First-principles data

Compound & Space group & Case & Functional & Remark & Result & measured \\
\hline
Al4Se3STe2 & Cm & - & HSE06 & - & hole conductivity effective mass (directional harmonic mean) 1.558 m_e; excess enthalpy over a mechanical mixture of I41md Al₂Se₂Te and I41md Al₂S₂Te 1.001 meV atom⁻¹ & - \\
La9ScSn2 & P4/mmm & neutral La interstitial, 24-atom cell & r²SCAN & - & density of electronic states g(E) within roughly 0.4 eV on either side of the Fermi level 1.155 states/eV per atom & - \\
Ruddlesden-Popper Ba₂SnO₄ & I4/mmm & substitutional Re on the Sn site, 1 of 5 replaced & DD-PBE0 & - & computed gap between the highest occupied and lowest unoccupied levels 3.223 eV; total spin moment per cell 3 μ_B & - \\
SrAuAs & P-6m2 & neutral O in an interstitial position, 36-site supercell & HSE06 & - & density of electronic states g(E) within roughly 0.4 eV on either side of the Fermi level 0.066 states/eV per atom & - \\
CaNiCN & P4/nmm & - & MACE-MPA-0 (machine-learned potential) & - & volume per atom 11.5 Å^3/atom & - \\
wolframite-type MgWO4 & P2/c & Cd substituting for W, 1 in 4 & PBEsol & - & total spin moment per cell 4 μ_B; highest spin magnetic moment among all atomic sites 0.845 μ_B & - \\
Sr₇Pd₂Ag₂ & Imm2 & - & PBEsol & - & density of electronic states g(E) within roughly 0.4 eV on either side of the Fermi level 0.596 states/eV per atom & - \\
NbIr₃ & Pm-3m & - & r²SCAN & - & lattice constant a 3.904 Å & a = 3.89 Å (L1_2) \\
Ta₂Mo₂Se₇Te & Pm & - & r2SCAN+rVV10 & - & lattice constant a 5.914 Å; b-axis lattice constant 3.412 Å; lattice parameter c 13.13 Å & - \\
V3C & - & (100) film, about 8 Å thick, with W for the outermost V & GAM & - & density of electronic states g(E) within roughly 0.2 eV on either side of the Fermi level 0.638 states/eV per atom & - \\
LaScCuNi₃ & P3m1 & - & PET-OMat-S (machine-learned potential) & - & ΔEf -0.31 eV/atom & - \\
TiRuRhZn (1 1 0) & P4mm & thickness t = 4.3 Å & LDA & doubtful & density of electronic states g(E) within roughly 0.2 eV on either side of the Fermi level 1.258 states/eV per atom & - \\